First-principles data

LaNi8Si3 (C2/c) was studied in r²SCAN, where its electric field gradient V_zz at La equals 2.50 ×10²¹ V/m², its η of the EFG at La equals 0.07, its absolute value of eQV_zz/h at the lanthanum nucleus equals 12.4 MHz and its highest ν_NQR(La) equals 2.66 MHz.
MnPd12Zn3 (P4/mmm) was studied in r²SCAN, where its enthalpy of formation equals -0.33 eV per atom.
Cs2Li2TiS4 (P4_2/mcm) was studied in r2SCAN+rVV10, where its convex hull distance ΔE_hull equals 0.0 meV per atom, its cohesive energy (E_coh) equals 4.08 eV per atom and its density ρ equals 3.16 g/cm3.
Within r2SCAN + SOC, Na4TiS4 (P-42_1c) is found to have a spin splitting of the valence band of 18 meV and an energy separation of the spin-split conduction bands of 0.00 meV.
Within r2SCAN+U, CuNi2(PO4)2 (P-1) is found to have an elastic tensor component C44 of 60.8 GPa, an elastic tensor component C55 of 44.9 GPa, an elastic tensor component C66 of 49.1 GPa, an elastic tensor component C14 of -19.1 GPa, an elastic tensor component C15 of 24.6 GPa and an elastic tensor component C16 of 4.9 GPa.
Within r²SCAN, Ca2CuAg3 (Fmmm) is found to have an ε′(633 nm) of -8.5 and an imaginary part of the relative permittivity at 633 nm of 10.
Within r2SCAN+rVV10, Rb2KPuBr6 (P2_1/c) is found to have an electron density-of-states effective mass of 20 m_0, an electron effective density of states (Nc) at room temperature of 2.3e+21 cm^-3, an energy separation to the next conduction band of the same spin of 0.00 eV, an energy separation to the opposite-spin conduction band minimum of 1.67 eV, an effective hole mass for density of states calculations of 22 m_0 and a hole effective density of states (Nv) at room temperature of 2.6e+21 cm^-3.
Within r²SCAN, BaPt2Ge2 (I4/mmm) is found to have a hyperbolic bandwidth of 0.00 eV and an average interband ε₂ between 800 and 2500 nm of 30.
Within HSE06, C5H12BrNO (P2_1/m) is found to have a calculated direct band gap of 6.36 eV, a calculated band gap including spin-orbit coupling of 6.18 eV and a calculated minimum vertical band gap in the presence of SOC of 6.26 eV.
Zr6PtSb2 (P-62m) was studied in r²SCAN, where its average interband ε₂ between 800 and 2500 nm equals 34.
TbRhIn (P-62m) was studied in r²SCAN, where its density of states at the Fermi level equals 0.60 per eV per atom.
Within r²SCAN, CaCo3Ga2 (P6/mmm) is found to have a largest on-site spin moment (sphere-integrated) of 1.69 μB.
KMnBr3 (Pnma) was studied in r2SCAN+U+rVV10 shifted to the HSE06 gap, where its RI at 589 nm (along a) equals 1.88, its n (E ∥ b, λ = 589 nm) equals 1.90 and its refractive index along the c axis at 589 nm equals 1.89.
Within r²SCAN, BaZn(TeO3)Cl2 (Pnma) is found to have a tellurium 5p occupation number per atom of 1.9, a VBM-referenced center of mass of the occupied Te 5p partial DOS of -3.77 eV, a chlorine 3p occupation number per atom of 5.7, a VBM-referenced center of mass of the occupied Cl 3p partial DOS of -1.17 eV, an oxygen 2p occupation number per atom of 5.1 and a VBM-referenced center of mass of the occupied O 2p partial DOS of -2.21 eV.
KPt6AgB2 (P6/mmm) was studied in r²SCAN, where its D(E_F) with spin-orbit interaction equals 0.33 per eV per atom.
Within r²SCAN, NbV3C2P2 (P3m1) is found to have an occupied P 3p band centre relative to E_F of -4.40 eV.
Within r2SCAN shifted to the HSE06 gap, Y2MgPdO6 (R-3) is found to have a direct optical absorption onset E_onset at 1 μm⁻¹ of 3.89 eV, a calculated offset of the absorption onset above the band gap of 0.19 eV, a direct optical absorption onset E_onset at 10 μm⁻¹ of 4.22 eV, a 589 nm absorption coefficient due to k-conserving transitions of 0.00 per μm and an ideal PCE at 0.5 μm absorber thickness (direct transitions only) of 0.2 %.
CuInTe2 (R3m) was studied in r2SCAN+rVV10, where its electric field gradient V_zz at Cu equals 6.01 ×10²¹ V/m², its η of the EFG at Cu equals 0.00, its absolute value of eQV_zz/h at the copper nucleus equals 32.0 MHz, its highest ν_NQR(Cu) equals 16.0 MHz, its electric field gradient V_zz at In equals -10.0 ×10²¹ V/m² and its η of the EFG at In equals 0.00.
Within r2SCAN+rVV10, C8H20Cl3NPd (C2/m) is found to have a carbon 2p occupation number per atom of 3.1, a VBM-referenced center of mass of the occupied C 2p partial DOS of -4.83 eV, a chlorine 3p occupation number per atom of 5.5 and a VBM-referenced center of mass of the occupied Cl 3p partial DOS of -2.23 eV.
Within r²SCAN, Ba10Bi7Sb3O30 (P-1) is found to have a ⟨V_Bader⟩(Ba) of 23.6 Å³, a ⟨V_Bader⟩(Bi) of 15.2 Å³, a ⟨V_Bader⟩(Sb) of 9.1 Å³ and a ⟨V_Bader⟩(O) of 14.4 Å³.
SrLa2Au6 (P6/mmm) was studied in r²SCAN, where its ⟨V_Bader⟩(Sr) equals 18.2 Å³, its ⟨V_Bader⟩(La) equals 21.8 Å³ and its ⟨V_Bader⟩(Au) equals 26.5 Å³.
IrSbAs (P2_1/c) was studied in r²SCAN, where its shear modulus μ equals 97.6 GPa, its Young's modulus of elasticity equals 241 GPa, its negative ratio of transverse to axial strain equals 0.23, its density ρ equals 10.8 g/cm3, its bulk modulus equals 149 GPa and its A^U equals 0.42. Experiment gives IrSbAs (P21/c) a density of 11.04 g/cm³ (arsenopyrite, 298 K).
BaPbGeO4 (P2_12_12_1) was studied in r2SCAN shifted to the HSE06 gap + SOC, where its RI at 589 nm (along a) equals 2.01, its n (E ∥ b, λ = 589 nm) equals 2.01 and its refractive index along the c axis at 589 nm equals 2.03.
C5H2F4N2 (P2_1/c) was studied in HSE06, where its calculated direct band gap equals 4.92 eV and its calculated band gap including spin-orbit coupling equals 4.92 eV.
Within r²SCAN, Rb2NaGaO3 (C2/m) is found to have a hole effective mass at 14° from the normal to the ab plane of 7.3 m_0, an effective mass of holes in the b direction of 11 m_0 and a hole effective mass at 14° from the a axis of 24 m_0.
Within r2SCAN + SOC, Bi4O4Se3 (Amm2) is found to have a spin splitting of the valence band of 0.00 meV, an energy separation of the spin-split conduction bands of 360 meV and a conduction-band spin-splitting coefficient α of 2.3 eV Å.
Within r2SCAN+rVV10, AgIn2SbTe2 (Cmc2_1) is found to have a bulk elastic modulus of 40 GPa.
BaGe7P12 (R-3) was studied in r²SCAN, where its bulk/shear modulus ratio equals 1.33, its v_l equals 5.10 km/s, its transverse wave speed c_T equals 3.12 km/s, its average sound speed v_avg equals 3.44 km/s, its T_Debye equals 367 K and its glass limit of κ_lat equals 0.81 W/(m K).
BeZnGe2As4 (I-42m) was studied in r²SCAN, where its elastic tensor component C11 equals 123 GPa, its elastic tensor component C12 equals 48.2 GPa, its elastic tensor component C13 equals 50.1 GPa, its elastic tensor component C33 equals 120 GPa, its elastic tensor component C44 equals 63.3 GPa and its elastic tensor component C66 equals 64.0 GPa.
Within r²SCAN, TlCu6O8I (Fm-3m) is found to have a thallium 6s occupation number per atom of 0.8, an occupied Tl 6s band centre relative to E_F of -6.03 eV, a thallium 6p occupation number per atom of 0.7, an occupied Tl 6p band centre relative to E_F of -4.44 eV, a copper 3d occupation number per atom of 9.2 and an occupied Cu 3d band centre relative to E_F of -3.10 eV.
Within HSE06, Cs2KBi2Br9 (P-3m1) is found to have a calculated direct band gap of 3.15 eV, a calculated band gap including spin-orbit coupling of 2.24 eV and a calculated minimum vertical band gap in the presence of SOC of 2.42 eV.
Y2TiZnAs2O2 (P-4m2) was studied in r²SCAN, where its density of states at the Fermi level equals 0.38 per eV per atom.